| Formula | System | Theory | Remark | Mean length of the stretching bonds [Å] |
|---|---|---|---|---|
| hydroxylated α-cristobalite SiO2(101) (single silanols, 4.9 OH/nm²) | band of the Si-O stretch of OH bonded to Hf and Si (one mode per cell) at the reacting site after the step Hf-O-H* + SiCl4 → Hf-O-SiCl3* + HCl (earlier: HfCl4 binds at O-H and loses Cl as HCl, then H2O replaces the grafted group's Cl with OH, releasing HCl (three times)), in-plane cell area of 1.6 nm² | PBEsol | another conformer than in r2SCAN+rVV10; the product may have lower forms | 1.683 |